Computed values

Ir₆AgRh (P4/mmm); PET-OMat-S (machine-learned potential); shear modulus (Hill average) 136.2 GPa; Young's modulus (Hill average) 352.6 GPa; elastic constant C11 435.6 GPa; elastic constant C12 215.9 GPa; elastic constant C13 212.0 GPa; elastic constant C33 425.8 GPa
HgSr₃Sb₂O₉ (P3̄m1); PBEsol; formation energy -2.0 eV/atom
Cu₂Au₃Ba (P6/mmm); LDA; volume 19 Å³/atom
SrLaF5 (P4/mmm); r2SCAN; hole mass (harmonic mean over directions) 2.706 m_e